Simulation summary

## Li3Cu3Zn2Al6SeS13 (space group P1)
DD-r²SCANH with spin-orbit coupling results
DD-r²SCANH direct–fundamental gap difference Eg,dir − Eg: 0.10 eV

## Ge₅S₈Te₂ (space group P-4)
DD-r²SCANH with spin-orbit coupling results
DD-r²SCANH direct–fundamental gap difference Eg,dir − Eg: 0.00 eV

## As₄BeCdSi₂ (space group I-4)
DD-r²SCANH with spin-orbit coupling results
DD-r²SCANH direct–fundamental gap difference Eg,dir − Eg: 0.08 eV

## F₈TeXe (space group R-3)
DD-r²SCANH with spin-orbit coupling results
DD-r²SCANH direct–fundamental gap difference Eg,dir − Eg: 0.08 eV

## O₅PaV (space group Pnma)
DD-r²SCANH with spin-orbit coupling results
DD-r²SCANH direct–fundamental gap difference Eg,dir − Eg: 0.00 eV

## In2TeSe4 (space group I4/m)
DD-r²SCANH with spin-orbit coupling results
DD-r²SCANH direct–fundamental gap difference Eg,dir − Eg: 0.15 eV

## RhSbSe (space group P2₁3)
DD-r²SCANH with spin-orbit coupling results
DD-r²SCANH direct–fundamental gap difference Eg,dir − Eg: 0.36 eV

## sulvanite-type Cu3VTe4 (space group P-43m)
DD-r²SCANH with spin-orbit coupling results
DD-r²SCANH direct–fundamental gap difference Eg,dir − Eg: 0.34 eV

## GaHgInS₂Se₂ (space group C2)
DD-r²SCANH with spin-orbit coupling results
DD-r²SCANH direct–fundamental gap difference Eg,dir − Eg: 0.00 eV

## K₂O₃Zr (space group Pnma)
DD-r²SCANH with spin-orbit coupling results
DD-r²SCANH direct–fundamental gap difference Eg,dir − Eg: 0.00 eV

## Cl₄GeH₁₂S₁₂Zn₇ (space group C2)
DD-r²SCANH with spin-orbit coupling results
DD-r²SCANH direct–fundamental gap difference Eg,dir − Eg: 0.01 eV

## O₇SnTh₃ (space group P4/nmm)
DD-r²SCANH with spin-orbit coupling results
DD-r²SCANH direct–fundamental gap difference Eg,dir − Eg: 0.47 eV

## CuZnScO3 (space group R3m)
DD-r²SCANH with spin-orbit coupling results
DD-r²SCANH direct–fundamental gap difference Eg,dir − Eg: 0.92 eV

## SrLu2Se4 (space group Pnma)
DD-r²SCANH with spin-orbit coupling results
DD-r²SCANH direct–fundamental gap difference Eg,dir − Eg: 0.00 eV

## InNbO₄ (space group P2/c)
DD-r²SCANH with spin-orbit coupling results
DD-r²SCANH direct–fundamental gap difference Eg,dir − Eg: 0.13 eV

## Ti4WO11 (space group P21/m)
DD-r²SCANH with spin-orbit coupling results
DD-r²SCANH direct–fundamental gap difference Eg,dir − Eg: 0.65 eV